First-principles data

When the Pb4SSe3(010) surface in C2/m, no. 12 (6.4 Å thick) is calculated with LDA, the surface energy σ is 0.65 J/m^2. When the (11-20) surface of Ir2Rh7 intermetallic in P-31m, no. 162 (7.0 Å thick) is calculated with PET-OMat-S (machine-learned potential), the surface energy σ is 2.39 J/m^2. When the (11-20) surface of hafnium platinum oxide HfPt2O6 in P-31m, no. 162 (10.4 Å thick) is calculated with SevenNet-0 (machine-learned potential), the surface energy σ is 1.08 J/m^2. As measured, Y2O3 (cubic, Ia-3) has a mean surface energy of 1.66 J/m² (surface enthalpy). When the A-type Y2O3(10-11) surface in P-3m1, no. 164 (16.6 Å thick) is calculated with SevenNet-l3i5 (machine-learned potential), the surface energy σ is 1.50 J/m^2.